DFT results

## HfAs2O7 [C2/c]
r2SCAN results
conduction-band density-of-states effective mass: 0.54 m₀
N_c at 300 K: 9.8e+18 per cm³
energy distance from the lowest conduction band to the next: 0.78 eV
m_h: 4.6 m₀
density-of-states mass m_d* for holes: 6.0 m₀
N_V (300 K): 3.7e+20 per cm³

## Zn2FeCr3O8 [R-3m]
r2SCAN+U results
conduction-band density-of-states effective mass: 17 m₀
N_c at 300 K: 1.8e+21 per cm³
energy difference from the first conduction band to the next with the same spin: 0.01 eV
m_h: 4.1 m₀
density-of-states mass m_d* for holes: 6.3 m₀
N_V (300 K): 3.9e+20 per cm³